Task: estimate the r²SCAN with HSE06 band edges result for Ga vacancy in GaPSeS3 (P1) (remark: further charges may be stable).
Answer: ZPL energy for hole capture by the -2 charge state 2.02 eV, lattice relaxation energy for hole capture by the -2 charge state 1.01 eV, avg. phonon energy (h⁺ capture at q = -2) 11 meV, lower limit of the Huang-Rhys parameter for hole capture at q = -2 90.6, classical energy barrier for hole capture by multiphonon emission at charge -2 0.25 eV and emission maximum assuming radiative hole capture by a center of charge -2 1.01 eV

Q: What does r²SCAN+rVV10 with HSE06 band edges give for a Br_Se center in GeAsSe (C2/m) (remark: further charges may be stable)?
A: The ZPL energy for hole capture by the -1 charge state is 0.67 eV, the lattice relaxation energy for hole capture by the -1 charge state is 0.20 eV, the avg. phonon energy (h⁺ capture at q = -1) is 16 meV, the classical energy barrier for hole capture by multiphonon emission at charge -1 is 0.27 eV, the emission maximum assuming radiative hole capture by a center of charge -1 is 0.47 eV and the luminescence band width at 300 K for capture of a hole by the defect with charge -1 is 0.25 eV.

Q: What does r²SCAN+rVV10 with HSE06 band edges give for S on Cd's site in Cd5SeS4 (R3m) (site 3a at 0 0 0.8) (remark: further charges may be stable)?
A: The ZPL position for electron capture by a center of charge +1 is 1.33 eV, the Franck–Condon relaxation energy on electron trapping by the +1 charge state is 0.53 eV, the mean phonon energy ħω for electron capture at q = +1 is 21 meV, the lower-bound Huang-Rhys factor for capture of an electron by the defect with charge +1 is 25.7, the classical activation energy for non-radiative electron capture by a centre of charge +1 is 0.30 eV and the peak emission energy Eem for electron capture at charge +1 (if radiative) is 0.80 eV.

Q: What does r²SCAN+rVV10 with HSE06 band edges give for an O_Sb center in AlGaSb2 (P-4m2) (remark: further charges may be stable)?
A: The ZPL energy for hole capture by the 0 charge state is 0.65 eV, the lattice relaxation energy for hole capture by the 0 charge state is 0.38 eV, the avg. phonon energy (h⁺ capture at q = 0) is 14 meV, the lower limit of the Huang-Rhys parameter for hole capture at q = 0 is 26.4 and the classical energy barrier for hole capture by multiphonon emission at charge 0 is 0.05 eV.

Task: estimate the r²SCAN with HSE06 band edges result for an O_i center in tetragonal WSrO4.
Answer: ZPL position for electron capture by a center of charge 0 3.05 eV, Franck–Condon relaxation energy on electron trapping by the 0 charge state 2.87 eV, mean phonon energy ħω for electron capture at q = 0 43 meV, lower-bound Huang-Rhys factor for capture of an electron by the defect with charge 0 66.8 and classical activation energy for non-radiative electron capture by a centre of charge 0 0.00 eV

Q: What does r²SCAN with HSE06 band edges give for a F_O center in TaYBa2O6 (I4/m) (8h position, fractional coordinates 0.24, 0.29, 0) (remark: further charges may be stable)?
A: The ZPL energy for hole capture by the 0 charge state is 4.88 eV.

Task: estimate the HSE06 hybrid DFT result for a Se_i center in cadmoselite (CdSe).
Answer: ZPL position for electron capture by a center of charge +1 1.09 eV, Franck–Condon relaxation energy on electron trapping by the +1 charge state 0.36 eV, mean phonon energy ħω for electron capture at q = +1 21 meV, lower-bound Huang-Rhys factor for capture of an electron by the defect with charge +1 17.0, classical activation energy for non-radiative electron capture by a centre of charge +1 0.37 eV and peak emission energy Eem for electron capture at charge +1 (if radiative) 0.73 eV

Q: What does r²SCAN with HSE06 band edges give for an Au_Ba center in Au2BaO4 (I41/a) (remark: further charges may be stable)?
A: The ZPL energy for hole capture by the -1 charge state is 1.56 eV, the lattice relaxation energy for hole capture by the -1 charge state is 0.30 eV, the avg. phonon energy (h⁺ capture at q = -1) is 21 meV, the lower limit of the Huang-Rhys parameter for hole capture at q = -1 is 14.3, the classical energy barrier for hole capture by multiphonon emission at charge -1 is 1.35 eV and the emission maximum assuming radiative hole capture by a center of charge -1 is 1.27 eV.

Q: What does r²SCAN with HSE06 band edges give for an O_S center in Cu4Bi4S9 (Pnma) (crystallographic site 4c, frac. coords. [0.03, 0.25, 0.88])?
A: The ZPL energy for hole capture by the -2 charge state is 1.23 eV, the lattice relaxation energy for hole capture by the -2 charge state is 0.64 eV, the emission maximum assuming radiative hole capture by a center of charge -2 is 0.59 eV and the luminescence band width at 300 K for capture of a hole by the defect with charge -2 is 0.43 eV.

Task: estimate the r²SCAN with HSE06 band edges result for an Y_Zr center in ZrO2 (Pca21).
Answer: ZPL position for electron capture by a center of charge 0 4.76 eV, Franck–Condon relaxation energy on electron trapping by the 0 charge state 1.07 eV, mean phonon energy ħω for electron capture at q = 0 55 meV, lower-bound Huang-Rhys factor for capture of an electron by the defect with charge 0 19.5, classical activation energy for non-radiative electron capture by a centre of charge 0 3.18 eV and peak emission energy Eem for electron capture at charge 0 (if radiative) 3.69 eV

Task: estimate the r²SCAN+rVV10 with HSE06 band edges result for a N_O center in CaBr2·6H2O (P321) (3e Wyckoff site, (x, y, z) = (0.3, 0, 0)).
Answer: ZPL position for electron capture by a center of charge 0 3.80 eV, Franck–Condon relaxation energy on electron trapping by the 0 charge state 2.59 eV, peak emission energy Eem for electron capture at charge 0 (if radiative) 1.21 eV and emission FWHM at 300 K for electron capture in charge state 0 0.98 eV

Q: What does r²SCAN with HSE06 band edges give for a V_Mg center in MgBaO2 (P4/nmm)?
A: The ZPL position for electron capture by a center of charge -1 is 2.60 eV, the Franck–Condon relaxation energy on electron trapping by the -1 charge state is 0.88 eV, the mean phonon energy ħω for electron capture at q = -1 is 55 meV, the lower-bound Huang-Rhys factor for capture of an electron by the defect with charge -1 is 16.2, the classical activation energy for non-radiative electron capture by a centre of charge -1 is 0.84 eV and the peak emission energy Eem for electron capture at charge -1 (if radiative) is 1.72 eV.

Task: estimate the r²SCAN with HSE06 band edges result for a H_i center in WBaTeO5F2 (P21/c).
Answer: ZPL energy for hole capture by the 0 charge state 3.57 eV, lattice relaxation energy for hole capture by the 0 charge state 1.14 eV, avg. phonon energy (h⁺ capture at q = 0) 78 meV, classical energy barrier for hole capture by multiphonon emission at charge 0 1.30 eV, emission maximum assuming radiative hole capture by a center of charge 0 2.43 eV and luminescence band width at 300 K for capture of a hole by the defect with charge 0 0.74 eV

Task: estimate the r²SCAN with HSE06 band edges result for a V_H center in BaOHBr (Pnma).
Answer: ZPL position for electron capture by a center of charge 0 3.54 eV, Franck–Condon relaxation energy on electron trapping by the 0 charge state 1.35 eV, mean phonon energy ħω for electron capture at q = 0 22 meV, lower-bound Huang-Rhys factor for capture of an electron by the defect with charge 0 62.9, classical activation energy for non-radiative electron capture by a centre of charge 0 0.88 eV and peak emission energy Eem for electron capture at charge 0 (if radiative) 2.18 eV

Q: What does r²SCAN+rVV10 with HSE06 band edges give for Se vacancy in trigonal Se (P3121) (remark: From another starting structure this defect rearranged the whole cell, so a lower form exists, its energies are upper limits, and its levels may be wrong)?
A: The ZPL energy for hole capture by the -2 charge state is 1.04 eV, the lattice relaxation energy for hole capture by the -2 charge state is 0.37 eV, the avg. phonon energy (h⁺ capture at q = -2) is 10 meV, the lower limit of the Huang-Rhys parameter for hole capture at q = -2 is 35.3, the classical energy barrier for hole capture by multiphonon emission at charge -2 is 0.31 eV and the emission maximum assuming radiative hole capture by a center of charge -2 is 0.68 eV.

Q: What does r²SCAN+rVV10 with HSE06 band edges give for a Te_i center in rocksalt PbTe (Fm-3m) (remark: further charges may be stable)?
A: The ZPL position for electron capture by a center of charge +2 is 0.93 eV, the Franck–Condon relaxation energy on electron trapping by the +2 charge state is 0.77 eV, the mean phonon energy ħω for electron capture at q = +2 is 8 meV, the lower-bound Huang-Rhys factor for capture of an electron by the defect with charge +2 is 94.6 and the classical activation energy for non-radiative electron capture by a centre of charge +2 is 0.01 eV.

Q: What does r²SCAN+rVV10 with HSE06 band edges give for S on Se's site in AlSiSe3 (P-31m)?
A: The ZPL energy for hole capture by the -2 charge state is 1.75 eV, the lattice relaxation energy for hole capture by the -2 charge state is 0.55 eV, the avg. phonon energy (h⁺ capture at q = -2) is 17 meV, the lower limit of the Huang-Rhys parameter for hole capture at q = -2 is 31.7, the classical energy barrier for hole capture by multiphonon emission at charge -2 is 0.66 eV and the emission maximum assuming radiative hole capture by a center of charge -2 is 1.20 eV.

Q: What does r²SCAN+rVV10 with HSE06 band edges give for a Li_Zn center in leiteite (ZnAs2O4) (remark: further charges may be stable)?
A: The ZPL position for electron capture by a center of charge 0 is 3.64 eV, the Franck–Condon relaxation energy on electron trapping by the 0 charge state is 0.91 eV, the mean phonon energy ħω for electron capture at q = 0 is 70 meV, the lower-bound Huang-Rhys factor for capture of an electron by the defect with charge 0 is 12.9, the classical activation energy for non-radiative electron capture by a centre of charge 0 is 2.06 eV and the peak emission energy Eem for electron capture at charge 0 (if radiative) is 2.74 eV.

Q: What does r²SCAN with HSE06 band edges give for a Co_Ca center in Au2CaO4 (I41/a)?
A: The ZPL position for electron capture by a center of charge +1 is 2.28 eV, the Franck–Condon relaxation energy on electron trapping by the +1 charge state is 0.26 eV, the mean phonon energy ħω for electron capture at q = +1 is 45 meV, the lower-bound Huang-Rhys factor for capture of an electron by the defect with charge +1 is 5.9, the classical activation energy for non-radiative electron capture by a centre of charge +1 is 3.87 eV and the peak emission energy Eem for electron capture at charge +1 (if radiative) is 2.02 eV.

Task: estimate the r²SCAN with HSE06 band edges result for a N_O center in NiCa4O6 (R-3c).
Answer: ZPL energy for hole capture by the -1 charge state 2.43 eV, lattice relaxation energy for hole capture by the -1 charge state 0.54 eV, avg. phonon energy (h⁺ capture at q = -1) 50 meV, lower limit of the Huang-Rhys parameter for hole capture at q = -1 10.8, classical energy barrier for hole capture by multiphonon emission at charge -1 1.66 eV and emission maximum assuming radiative hole capture by a center of charge -1 1.89 eV

Task: estimate the r²SCAN with HSE06 band edges result for a Ga_Sn center in rutile SnO2 (remark: further charges may be stable).
Answer: ZPL position for electron capture by a center of charge 0 1.89 eV, Franck–Condon relaxation energy on electron trapping by the 0 charge state 0.98 eV, mean phonon energy ħω for electron capture at q = 0 55 meV, lower-bound Huang-Rhys factor for capture of an electron by the defect with charge 0 17.9, classical activation energy for non-radiative electron capture by a centre of charge 0 0.21 eV and peak emission energy Eem for electron capture at charge 0 (if radiative) 0.91 eV

Q: What does r²SCAN with HSE06 band edges give for a N_O center in Bi2S6O21 (P-1) (2i position, fractional coordinates 0.26, 0.72, 0.44)?
A: The ZPL position for electron capture by a center of charge 0 is 3.88 eV, the Franck–Condon relaxation energy on electron trapping by the 0 charge state is 1.54 eV, the mean phonon energy ħω for electron capture at q = 0 is 89 meV, the classical activation energy for non-radiative electron capture by a centre of charge 0 is 0.89 eV, the peak emission energy Eem for electron capture at charge 0 (if radiative) is 2.34 eV and the emission FWHM at 300 K for electron capture in charge state 0 is 0.90 eV.

Q: What does r²SCAN with HSE06 band edges give for a Mg_In center in stannite-type InZn2CuS4 (remark: further charges may be stable)?
A: The ZPL position for electron capture by a center of charge 0 is 1.68 eV, the Franck–Condon relaxation energy on electron trapping by the 0 charge state is 0.11 eV, the peak emission energy Eem for electron capture at charge 0 (if radiative) is 1.57 eV and the emission FWHM at 300 K for electron capture in charge state 0 is 0.18 eV.

Task: estimate the r²SCAN+rVV10 with HSE06 band edges result for Cl vacancy in C3H4BN2Cl3 (P-1) (site 2i at 0.26 0.25 0.94).
Answer: ZPL position for electron capture by a center of charge 0 3.22 eV and Franck–Condon relaxation energy on electron trapping by the 0 charge state 3.30 eV